Computed values

YOF (Pbca) by r2SCAN meta-GGA => conduction-band Fröhlich electron–phonon coupling constant 4.50, conduction-band polaron binding energy 318 meV, electron polaron mass 5.8 mₑ, Fröhlich polaron coupling constant for holes 5.19, h⁺ polaron binding energy 372 meV, average ħω_LO 66 meV
MnSbO4 (Cmmm) by r²SCAN+U => root mean square displacement (RMSD) of Mn along the crystallographic a axis at 298 K 0.058 angstrom, rms displacement u_rms of Mn along [010] at T = 298 K 0.077 angstrom, u_rms,∥c(Mn, 298 K) 0.054 angstrom, root mean square displacement (RMSD) of Sb along the crystallographic a axis at 298 K 0.055 angstrom, rms displacement u_rms of Sb along [010] at T = 298 K 0.064 angstrom, u_rms,∥c(Sb, 298 K) 0.046 angstrom